First-principles data

Calculations on the reaction Zr* + 4 F* + C2H6(g) → Zr vacancy + ZrF3(C2H5)(g) + HF(g) at a top Zr atom (originally bonded to already come out onto the surface, 6.4 Å from its site, and has 6 F) on fluorinated m-ZrO2(-111) with 18.0 F/nm² (reconstructed surface, 1.33 nm² cell) with r2SCAN+rVV10 (remark: this method missed its lab check on which materials etch; the surface has many rebuilt forms, and lower ones may exist; the surface is metastable, as it has a lower form) yield an overall reaction energy per atom removed of 4.97 eV.

Calculations on the reaction Zr* + 4 F* + CH4(g) → ZrF3(CH3)(g) + HF(g) at the added Zr atom (originally bonded to 6 F) on β-ZrF4(100) with one added ZrF4 unit (1.54 nm² cell) with r2SCAN+rVV10 (remark: this method missed its lab check on which materials etch) yield an overall reaction energy per atom removed of 4.42 eV.

With RPBE//r2SCAN+rVV10, we obtain for the reaction Al* + 3 F* + Ga(NMe2)3(g) → Al vacancy + AlF2(NMe2)(g) + GaF(NMe2)2(g) at a top Al atom (originally bonded to 5 F) on amorphous AlF3 (1.39 nm² cell) (remark: r2SCAN+rVV10 missed its lab check on which materials etch; one site of one small amorphous model) an overall reaction energy per atom removed of 2.44 eV.

With RPBE//r2SCAN+rVV10, we obtain for the reaction In* + 3 F* + H2(g) → In vacancy + InHF2(g) + HF(g) at a top In atom (originally bonded to 3 O and 3 F) on fluorinated bixbyite In2O3(111), with 3.4 F per nm² (1.78 nm² cell) (remark: r2SCAN+rVV10 missed its lab check on which materials etch) an overall reaction energy per atom removed of 3.91 eV.